Simulation summary

the aqueous conversion of [Cu(C4H4O4)(H2O)2]⁻ (seesaw, singlet, ligand bound by 2 carboxyl O) to [Cu(C4H4O4)(H2O)2]⁻ (T-shaped, singlet, ligand bound by 1 carboxyl O), ligand, in any protonation state: succinate by ωB97M-V/SMD//B3LYP-D4 with 12 explicit outer waters and a learned potential's vibrations (remark: not checked against measurements; unsure by about 10 kJ/mol) => standard Gibbs energy change at 25 °C 11.0 kJ/mol